* Lu2O2Te (I4/mmm): r²SCAN shear modulus G 45 GPa, elastic modulus 115 GPa
* Zr7NbNi4Pd4Sn8 (Imm2): r²SCAN shear modulus G 69 GPa, elastic modulus 177 GPa
* Hf3WC4 (R-3m): r²SCAN shear modulus G 210 GPa, elastic modulus 503 GPa
* Gd3InS6 (Pnnm): r²SCAN shear modulus G 40 GPa, elastic modulus 104 GPa
* LiHgSn2P2 (P-3m1): r²SCAN shear modulus G 12 GPa, elastic modulus 33 GPa
* Li2PaBr6 (Pnnm): r²SCAN+rVV10 shear modulus G 13 GPa, elastic modulus 32 GPa
* Nb3Cu2Sn2 (P4/mmm): r²SCAN shear modulus G 35 GPa, elastic modulus 95 GPa
* Zr8Rh4Cu4InSn7 (P2): r²SCAN shear modulus G 57 GPa, elastic modulus 149 GPa
* W3B4 (P-4m2): r²SCAN shear modulus G 181 GPa, elastic modulus 462 GPa
* CsNbTe2 (P63/mmc): r²SCAN shear modulus G 29 GPa, elastic modulus 71 GPa
* BaBr2F8 (I-4): r²SCAN shear modulus G 6 GPa, elastic modulus 17 GPa
* Ba3SrSn2RuO10 (P4/nmm): r²SCAN shear modulus G 75 GPa, elastic modulus 191 GPa